We ran DD-r²SCAN on the W interstitial (Wᵢ) in monoclinic HfO₂ in P2₁/c (net spin 1 μB at charge +3 and 0 μB at charge +2) (remark: the host also self-traps holes; from an extrapolated curve; such barriers missed their lab check, and real ones can be far lower) and found that its hole capture barrier E_b (classical, CCD, initial charge state q = +2) is 2.14 eV. When Al-site As (As_Al) in alpha-Al₂O₃ (net spin 1 μB at charge -3 and 0 μB at charge -4, in a metastable form at charge -3) is calculated with DFT-r2SCAN (remark: one charge is never the lowest (negative U); an unsure charge correction; the carrier changes its orbital on the way; such barriers missed their lab check, and real ones can be far lower), the classical electron capture barrier at charge -3 from the configuration coordinate diagram is 0.08 eV and the activation barrier for capture of an electron at charge -3, Marcus model is 0.03 eV. We ran HISS on Ga on a lattice site complexed with the Ni interstitial (Ga_Si–Niᵢ) in diamond cubic Si in Fd-3m (net spin 1 μB at charge 0 and 0 μB at charge -1) (remark: such barriers missed their lab check, and real ones can be far lower) and found that its classical electron capture barrier at charge 0 from the configuration coordinate diagram is 0.23 eV, its activation barrier for capture of an electron at charge 0, Marcus model is 0.22 eV and its non-radiative hole-capture barrier by Marcus theory, starting from charge state -1 is 1.32 eV. When Si-site Mg complexed with a Si-on-C antisite (Mg_Si–Si_C) in 4H-SiC (on the hexagonal site of Si and the quasi-cubic site of C, net spin 2 μB at charge +2 and 1 μB at charge +1, in a metastable form at charge +2) is calculated with DFT-HSE06 (remark: it has rearranged away from the named sites; one charge is never the lowest (negative U); from an extrapolated curve; such barriers missed their lab check, and real ones can be far lower), the classical electron capture barrier at charge +2 from the configuration coordinate diagram is 1.48 eV. When Hf on Ga's site next to a vacancy of O in β-Ga2O3 in C2/m (on the Ga site with 6 O neighbours at a mean 2.00 Å and the O site with 4 Ga neighbours at a mean 2.01 Å, net spin 1 μB at charge +2 and 0 μB at charge +1, in a metastable form at charge +2 and +1) is calculated with DD-r²SCAN (remark: one charge is never the lowest (negative U); the pair isn't bound at some charges; from an extrapolated curve; such barriers missed their lab check, and real ones can be far lower), the classical electron capture barrier at charge +2 from the configuration coordinate diagram is 0.34 eV.